DFT results

Compound & Symmetry & System & Functional & Result \\
\hline
Th3P4-type La$_{3}$Te$_{4}$ & - & - & r²SCAN+rVV10 & V$_{zz}$(La) 3.90 10²¹ V/m²; EFG asymmetry parameter η at La 0.00; highest zero-field ¹³⁹La quadrupole resonance frequency 4.16 MHz; C$_{Q}$(¹³⁹La) 19.42 MHz \\
LaSe$_{2}$ & P4/nmm & element: La & r²SCAN+rVV10 & V$_{zz}$(La) -1.85 10²¹ V/m²; EFG asymmetry parameter η at La 0.00; C$_{Q}$(¹³⁹La) 9.22 MHz; highest zero-field ¹³⁹La quadrupole resonance frequency 1.97 MHz \\
Be$_{4}$Ir$_{4}$LaCa & P4/mmm & - & r²SCAN+rVV10 & V$_{zz}$(La) -23.52 10²¹ V/m²; EFG asymmetry parameter η at La 0.00; highest zero-field ¹³⁹La quadrupole resonance frequency 25.10 MHz; C$_{Q}$(¹³⁹La) 117.14 MHz \\
La$_{3}$SrGeSe$_{3}$ & Pm$\bar{3}$m & element: La & r2SCAN meta-GGA & V$_{zz}$(La) -10.53 10²¹ V/m²; EFG asymmetry parameter η at La 0.00; C$_{Q}$(¹³⁹La) 52.47 MHz; highest zero-field ¹³⁹La quadrupole resonance frequency 11.24 MHz \\